[r2SCAN] Ba2ZrHfO6 [Fm-3m]: formation energy = -3.63 eV per atom
[vdW-DF-C09] GaSbI [#164]: formation energy = -0.22 eV per atom
[MACE-MPA-0 (machine-learned potential)] inverse perovskite Sc₃AlC: formation energy = -0.62 eV per atom
[PBEsol] Pt₃PO₄F₃ [#146] (remark: doubtful: it includes the strain energy of another functional's geometry): formation energy = -0.85 eV per atom
[PBE] PdCuNiSn [#31]: formation energy = -0.21 eV per atom
[r2SCAN] Ga₃LuO₆ [#8] (remark: doubtful: it includes the strain energy of another functional's geometry): formation energy = -2.43 eV per atom
[PBE] LuCoSi₂ [#71]: formation energy = -0.73 eV per atom
[PBE+U] CsMnAlF₆ [#74]: formation energy = -3.46 eV per atom
[PBE] W2Ta2Ge3Si5 [Pm] (remark: doubtful: it includes the strain energy of another functional's geometry): formation energy = -0.20 eV per atom
[PBEsol] ZIS [#40]: formation energy = -0.64 eV per atom
[vdW-DF-cx] GeSc₄Te₇ [#164] (remark: doubtful: it includes the strain energy of another functional's geometry): formation energy = -1.04 eV per atom
[vdW-DF-cx] LiNi2Si [P63/mmc] (remark: doubtful: it includes the strain energy of another functional's geometry): formation energy = -0.28 eV per atom
[PBEsol] Mg2TiGeO6 [R3] (remark: doubtful: it includes the strain energy of another functional's geometry): formation energy = -2.60 eV per atom
[LDA] Fe₂CoPt [#47] (remark: doubtful: it includes the strain energy of another functional's geometry): formation energy = -0.02 eV per atom
[PW91] HfZrNb4N6 [C2/m]: formation energy = -1.50 eV per atom
[r²SCAN+rVV10] GeSn₃O₄ [#99]: formation energy = -1.34 eV per atom
[r²SCAN+rVV10] Ru₂CoIrSi₈ [#160] (remark: doubtful: it includes the strain energy of another functional's geometry): formation energy = -0.36 eV per atom
[AM05+SOC] PbSnPBi [#160] (remark: doubtful: it includes the strain energy of another functional's geometry): formation energy = 0.26 eV per atom
[LDA] LaAgCu [#187] (remark: doubtful: it includes the strain energy of another functional's geometry): formation energy = -0.15 eV per atom
[SevenNet-l3i5 (machine-learned potential)] Ir2Cu3Al3 [P-6m2]: formation energy = -0.37 eV per atom
[LDA] Li3BiO4 [Pmn21] (remark: doubtful: it includes the strain energy of another functional's geometry): formation energy = -1.74 eV per atom
[PBE] YScGaN₃ [#156] (remark: doubtful: it includes the strain energy of another functional's geometry): formation energy = -1.12 eV per atom
[PBEsol] Ga₄PAs₂Sb [#1], ordered P1 structure with 60% unlike-atom pairs: formation energy = -0.25 eV per atom
[r2SCAN] HfMnB [#189] (remark: doubtful: it includes the strain energy of another functional's geometry): formation energy = -0.51 eV per atom
[SevenNet-l3i5 (machine-learned potential)] MgPbO₂ [#129] (remark: doubtful: it includes the strain energy of another functional's geometry): formation energy = -1.69 eV per atom
[r2SCAN] Pb₃SnO₄ [#107] (remark: doubtful: it includes the strain energy of another functional's geometry): formation energy = -1.37 eV per atom
[PBE+D3(BJ)] InGaS₂ [#187]: formation energy = -0.63 eV per atom
[PBE] Hf₃NbN₄ [#15]: formation energy = -1.59 eV per atom
[PBEsol] rock-salt mercuric telluride, initialized in the P3121 phase (remark: doubtful: the cell's symmetry or starting geometry may have kept it from a lower structure): formation energy = -0.06 eV per atom; vs expt.: HgTe (F-43m): formation enthalpy = -33.89 kJ/mol
[MACE-MPA-0 (machine-learned potential)] Na₆GeSe [#187]: formation energy = -0.37 eV per atom
[LDA] Ni₄Cd₃Si₃ [#6]: formation energy = -0.24 eV per atom
[r2SCAN] Pb₃ZrSn₂O₉ [#65]: formation energy = -1.93 eV per atom